Simulation summary

At the r2SCAN-D4//ωB97X-D3(BJ) level, the gas-phase dissociation Ta(SiCl3)Cl4 → Ta(SiCl3)Cl3 + Cl (remark: not checked against measurements) shows a bond dissociation energy at 0 K of 3.86 eV.